Computed values

AMSET without the carriers' screening of phonons (r²SCAN's bands fitted to HSE06's, with spin-orbit coupling) gives magnesium germanium phosphide (MgGeP2) (I-42d) an AMSET hole drift mobility at T = 600 K of 49 cm²/Vs, a p-type PF_max (AMSET, 600 K) of 21.2 μW/(cm K²), an AMSET thermopower at 600 K for 10¹⁹ cm⁻³ hole doping of 374 μV K⁻¹, a ZT_max (p-type, T = 600 K, κ_ph assumed) of 0.66, a hole drift mobility along the second-best axis at T = 600 K from AMSET of 43 cm²/Vs and a polar optical phonon scattering rate of holes in the pure crystal at 600 K of 54.1 per ps.

AMSET, without screening, in r²SCAN with spin-orbit coupling gives In2GeS (I-42d) (temperature: 600, carriers: holes, doping: 19) an AMSET hole drift mobility at T = 600 K of 13 cm²/Vs, an AMSET thermopower at 600 K for 10¹⁹ cm⁻³ hole doping of 503 μV K⁻¹ and a p-type PF_max (AMSET, 600 K) of 37.3 μW/(cm K²).

AMSET without the carriers' screening of phonons (r²SCAN's bands fitted to HSE06's, with spin-orbit coupling) predicts that GaZn2AgS4 (I-42m) has an AMSET hole drift mobility at T = 600 K of 6 cm²/Vs, a p-type PF_max (AMSET, 600 K) of 11.1 μW/(cm K²), an AMSET thermopower at 600 K for 10¹⁹ cm⁻³ hole doping of 510 μV K⁻¹, a ZT_max (p-type, T = 600 K, κ_ph assumed) of 0.50, a hole drift mobility along the second-best axis at T = 600 K from AMSET of 6 cm²/Vs and a polar optical phonon scattering rate of holes in the pure crystal at 600 K of 228.1 per ps.

AMSET without the carriers' screening of phonons (r²SCAN's bands fitted to HSE06's, with spin-orbit coupling) gives SrSn3Se4 (Pm) an AMSET hole drift mobility at T = 600 K of 35 cm²/Vs, a p-type PF_max (AMSET, 600 K) of 4.5 μW/(cm K²), an AMSET thermopower at 600 K for 10¹⁹ cm⁻³ hole doping of 264 μV K⁻¹, a ZT_max (p-type, T = 600 K, κ_ph assumed) of 0.24, a hole drift mobility along the second-best axis at T = 600 K from AMSET of 43 cm²/Vs and a polar optical phonon scattering rate of holes in the pure crystal at 600 K of 146.9 per ps.

AMSET without the carriers' screening of phonons (r²SCAN's bands fitted to HSE06's, with spin-orbit coupling) predicts that BiGaO3 (Pcca) has an AMSET hole drift mobility at T = 600 K of 1 cm²/Vs, a p-type PF_max (AMSET, 600 K) of 3.0 μW/(cm K²), an AMSET thermopower at 600 K for 10¹⁹ cm⁻³ hole doping of 507 μV K⁻¹, a ZT_max (p-type, T = 600 K, κ_ph assumed) of 0.16, a hole drift mobility along the second-best axis at T = 600 K from AMSET of 1 cm²/Vs and a polar optical phonon scattering rate of holes in the pure crystal at 600 K of 738.9 per ps.

AMSET without the carriers' screening of phonons (r²SCAN's bands fitted to HSE06's, with spin-orbit coupling) gives LiCl (P63mc) an AMSET hole drift mobility at T = 600 K of 1 cm²/Vs, a p-type PF_max (AMSET, 600 K) of 2.5 μW/(cm K²), an AMSET thermopower at 600 K for 10¹⁹ cm⁻³ hole doping of 528 μV K⁻¹, a ZT_max (p-type, T = 600 K, κ_ph assumed) of 0.13, a hole drift mobility along the second-best axis at T = 600 K from AMSET of 1 cm²/Vs and a polar optical phonon scattering rate of holes in the pure crystal at 600 K of 677.3 per ps.

AMSET without the carriers' screening of phonons (r²SCAN's bands fitted to HSE06's, without spin-orbit coupling) gives Sr3AsP2 (P-62m) (temperature: 600, bands: hse06, carriers: holes, doping: 19) an AMSET hole drift mobility at T = 600 K of 12 cm²/Vs, a hole drift mobility along the second-best axis at T = 600 K from AMSET of 9 cm²/Vs, a relative contribution of polar optical phonons to hole scattering in the pure crystal at 600 K of 97 %, a polar optical phonon scattering rate of holes in the pure crystal at 600 K of 211.9 per ps, a μ_h (p = 10¹⁹ cm⁻³, 600 K, AMSET) of 11 cm²/Vs and a σ (p = 10¹⁹ cm⁻³, 600 K, AMSET) of 17 S/cm.

AMSET without the carriers' screening of phonons (r²SCAN's bands fitted to HSE06's, with spin-orbit coupling) predicts that RbAgHfTe3 (P21/m) has an AMSET hole drift mobility at T = 600 K of 18 cm²/Vs, a p-type PF_max (AMSET, 600 K) of 5.6 μW/(cm K²), an AMSET thermopower at 600 K for 10¹⁹ cm⁻³ hole doping of 334 μV K⁻¹, a ZT_max (p-type, T = 600 K, κ_ph assumed) of 0.28, a hole drift mobility along the second-best axis at T = 600 K from AMSET of 15 cm²/Vs and a polar optical phonon scattering rate of holes in the pure crystal at 600 K of 201.5 per ps.

AMSET, without screening, in r²SCAN with spin-orbit coupling gives ZnSrOSe (P63mc) (temperature: 600, carriers: holes, doping: 19) an AMSET hole drift mobility at T = 600 K of 5 cm²/Vs, an AMSET thermopower at 600 K for 10¹⁹ cm⁻³ hole doping of 370 μV K⁻¹ and a p-type PF_max (AMSET, 600 K) of 3.1 μW/(cm K²).

AMSET without the carriers' screening of phonons (r²SCAN's bands fitted to HSE06's, with spin-orbit coupling) predicts that ZnGa2GeN4 (I-42m) has an AMSET hole drift mobility at T = 600 K of 14 cm²/Vs, a p-type PF_max (AMSET, 600 K) of 17.6 μW/(cm K²), an AMSET thermopower at 600 K for 10¹⁹ cm⁻³ hole doping of 475 μV K⁻¹, a ZT_max (p-type, T = 600 K, κ_ph assumed) of 0.66, a hole drift mobility along the second-best axis at T = 600 K from AMSET of 14 cm²/Vs and a polar optical phonon scattering rate of holes in the pure crystal at 600 K of 114.7 per ps.

AMSET without the carriers' screening of phonons (r²SCAN's bands fitted to HSE06's, without spin-orbit coupling) gives Zn3HgSe4 (Pmn21) (temperature: 600, bands: hse06, carriers: holes, doping: 19) an AMSET hole drift mobility at T = 600 K of 8 cm²/Vs, a hole drift mobility along the second-best axis at T = 600 K from AMSET of 8 cm²/Vs, a relative contribution of polar optical phonons to hole scattering in the pure crystal at 600 K of 95 %, a polar optical phonon scattering rate of holes in the pure crystal at 600 K of 227.7 per ps, a μ_h (p = 10¹⁹ cm⁻³, 600 K, AMSET) of 7 cm²/Vs and a σ (p = 10¹⁹ cm⁻³, 600 K, AMSET) of 12 S/cm.

AMSET without the carriers' screening of phonons (r²SCAN's bands fitted to HSE06's, without spin-orbit coupling) predicts that GaInAsP (R3m) (temperature: 600, bands: hse06, carriers: holes, doping: 19) has an AMSET hole drift mobility at T = 600 K of 97 cm²/Vs, a hole drift mobility along the second-best axis at T = 600 K from AMSET of 132 cm²/Vs, a relative contribution of polar optical phonons to hole scattering in the pure crystal at 600 K of 85 %, a polar optical phonon scattering rate of holes in the pure crystal at 600 K of 41.4 per ps, a μ_h (p = 10¹⁹ cm⁻³, 600 K, AMSET) of 67 cm²/Vs and a σ (p = 10¹⁹ cm⁻³, 600 K, AMSET) of 108 S/cm.

AMSET without the carriers' screening of phonons (r²SCAN's bands fitted to HSE06's, with spin-orbit coupling) gives BaZnO2 (P3121) an AMSET hole drift mobility at T = 600 K of 0.0 cm²/Vs, a p-type PF_max (AMSET, 600 K) of 2.3 μW/(cm K²), an AMSET thermopower at 600 K for 10¹⁹ cm⁻³ hole doping of 596 μV K⁻¹, a ZT_max (p-type, T = 600 K, κ_ph assumed) of 0.13, a hole drift mobility along the second-best axis at T = 600 K from AMSET of 0.0 cm²/Vs and a polar optical phonon scattering rate of holes in the pure crystal at 600 K of 651.7 per ps.

AMSET without the carriers' screening of phonons (r²SCAN's bands fitted to HSE06's, with spin-orbit coupling) predicts that Bi2SrTe4 (R-3m) has an AMSET hole drift mobility at T = 600 K of 27 cm²/Vs, a p-type PF_max (AMSET, 600 K) of 2.3 μW/(cm K²), an AMSET thermopower at 600 K for 10¹⁹ cm⁻³ hole doping of 41 μV K⁻¹, a ZT_max (p-type, T = 600 K, κ_ph assumed) of 0.11, a hole drift mobility along the second-best axis at T = 600 K from AMSET of 38 cm²/Vs and a polar optical phonon scattering rate of holes in the pure crystal at 600 K of 167.9 per ps.

AMSET, without screening, in r²SCAN with spin-orbit coupling predicts that AsSe2 (P21) (temperature: 600, carriers: holes, doping: 19) has an AMSET hole drift mobility at T = 600 K of 6 cm²/Vs, an AMSET thermopower at 600 K for 10¹⁹ cm⁻³ hole doping of 502 μV K⁻¹ and a p-type PF_max (AMSET, 600 K) of 8.4 μW/(cm K²).

AMSET without the carriers' screening of phonons (r²SCAN's bands fitted to HSE06's, with spin-orbit coupling) gives beta-gallium(II) sulfide an AMSET hole drift mobility at T = 600 K of 24 cm²/Vs, a p-type PF_max (AMSET, 600 K) of 7.0 μW/(cm K²), an AMSET thermopower at 600 K for 10¹⁹ cm⁻³ hole doping of 363 μV K⁻¹, a ZT_max (p-type, T = 600 K, κ_ph assumed) of 0.34, a hole drift mobility along the second-best axis at T = 600 K from AMSET of 7 cm²/Vs and a polar optical phonon scattering rate of holes in the pure crystal at 600 K of 124.1 per ps.

AMSET without the carriers' screening of phonons (r²SCAN's bands fitted to HSE06's, with spin-orbit coupling) gives chalcopyrite silver thiogallate an AMSET hole drift mobility at T = 600 K of 6 cm²/Vs, a p-type PF_max (AMSET, 600 K) of 10.3 μW/(cm K²), an AMSET thermopower at 600 K for 10¹⁹ cm⁻³ hole doping of 489 μV K⁻¹, a ZT_max (p-type, T = 600 K, κ_ph assumed) of 0.43, a hole drift mobility along the second-best axis at T = 600 K from AMSET of 5 cm²/Vs and a polar optical phonon scattering rate of holes in the pure crystal at 600 K of 209.3 per ps.

AMSET without the carriers' screening of phonons (r²SCAN's bands fitted to HSE06's, with spin-orbit coupling) predicts that zinc orthostannate (Zn2SnO4) (P4122) (temperature: 600, bands: hse06, carriers: holes, doping: 19) has an AMSET hole drift mobility at T = 600 K of 1 cm²/Vs, a hole drift mobility along the second-best axis at T = 600 K from AMSET of 1 cm²/Vs, a relative contribution of polar optical phonons to hole scattering in the pure crystal at 600 K of 95 %, a polar optical phonon scattering rate of holes in the pure crystal at 600 K of 334.7 per ps, a μ_h (p = 10¹⁹ cm⁻³, 600 K, AMSET) of 1 cm²/Vs and a σ (p = 10¹⁹ cm⁻³, 600 K, AMSET) of 1 S/cm.

AMSET without the carriers' screening of phonons (r²SCAN's bands fitted to HSE06's, with spin-orbit coupling) gives In2Ba3O6 (I4/mmm) an AMSET hole drift mobility at T = 600 K of 3 cm²/Vs, a p-type PF_max (AMSET, 600 K) of 3.8 μW/(cm K²), an AMSET thermopower at 600 K for 10¹⁹ cm⁻³ hole doping of 428 μV K⁻¹, a ZT_max (p-type, T = 600 K, κ_ph assumed) of 0.19, a hole drift mobility along the second-best axis at T = 600 K from AMSET of 5 cm²/Vs and a polar optical phonon scattering rate of holes in the pure crystal at 600 K of 549.9 per ps.

AMSET without the carriers' screening of phonons (r²SCAN's bands fitted to HSE06's, with spin-orbit coupling) gives Zn2Ba2Sb2O (P63/mmc) an AMSET hole drift mobility at T = 600 K of 66 cm²/Vs, a p-type PF_max (AMSET, 600 K) of 7.2 μW/(cm K²), an AMSET thermopower at 600 K for 10¹⁹ cm⁻³ hole doping of 230 μV K⁻¹, a ZT_max (p-type, T = 600 K, κ_ph assumed) of 0.27, a hole drift mobility along the second-best axis at T = 600 K from AMSET of 91 cm²/Vs and a polar optical phonon scattering rate of holes in the pure crystal at 600 K of 97.2 per ps.

AMSET without the carriers' screening of phonons (r²SCAN's bands fitted to HSE06's, with spin-orbit coupling) gives Al2Cu2Te3Se (C2) an AMSET hole drift mobility at T = 600 K of 49 cm²/Vs, a p-type PF_max (AMSET, 600 K) of 19.6 μW/(cm K²), an AMSET thermopower at 600 K for 10¹⁹ cm⁻³ hole doping of 383 μV K⁻¹, a ZT_max (p-type, T = 600 K, κ_ph assumed) of 0.71, a hole drift mobility along the second-best axis at T = 600 K from AMSET of 42 cm²/Vs and a polar optical phonon scattering rate of holes in the pure crystal at 600 K of 51.2 per ps.

AMSET without the carriers' screening of phonons (r²SCAN's bands fitted to HSE06's, with spin-orbit coupling) gives hexagonal sodium phosphide (P63/mmc) an AMSET hole drift mobility at T = 600 K of 2 cm²/Vs, a p-type PF_max (AMSET, 600 K) of 8.7 μW/(cm K²), an AMSET thermopower at 600 K for 10¹⁹ cm⁻³ hole doping of 563 μV K⁻¹, a ZT_max (p-type, T = 600 K, κ_ph assumed) of 0.40, a hole drift mobility along the second-best axis at T = 600 K from AMSET of 3 cm²/Vs and a polar optical phonon scattering rate of holes in the pure crystal at 600 K of 401.2 per ps.

AMSET without the carriers' screening of phonons (r²SCAN's bands fitted to HSE06's, with spin-orbit coupling) gives GeSi2S6 (C2/c) an AMSET hole drift mobility at T = 600 K of 4 cm²/Vs, a p-type PF_max (AMSET, 600 K) of 3.1 μW/(cm K²), an AMSET thermopower at 600 K for 10¹⁹ cm⁻³ hole doping of 437 μV K⁻¹, a ZT_max (p-type, T = 600 K, κ_ph assumed) of 0.17, a hole drift mobility along the second-best axis at T = 600 K from AMSET of 5 cm²/Vs and a polar optical phonon scattering rate of holes in the pure crystal at 600 K of 249.6 per ps.

AMSET without the carriers' screening of phonons (r²SCAN's bands fitted to HSE06's, with spin-orbit coupling) gives Cd3Te2Se (Cc) (temperature: 600, bands: hse06, carriers: holes, doping: 19) an AMSET hole drift mobility at T = 600 K of 18 cm²/Vs, a hole drift mobility along the second-best axis at T = 600 K from AMSET of 16 cm²/Vs, a relative contribution of polar optical phonons to hole scattering in the pure crystal at 600 K of 94 %, a polar optical phonon scattering rate of holes in the pure crystal at 600 K of 139.6 per ps, a μ_h (p = 10¹⁹ cm⁻³, 600 K, AMSET) of 16 cm²/Vs and a σ (p = 10¹⁹ cm⁻³, 600 K, AMSET) of 25 S/cm.